First-principles data

first intermediate in the aqueous cleavage of the Si-C bond of SiF3-CF3 (a cluster model of a low-k film, as made or after a plasma) by F⁻, 3 further explicit waters, etchant at 1 mol/L, associative path; at this point: adduct
functional: B3LYP-D4/C-PCM
Si(central)–C(leaving) bond length: 1.971 Å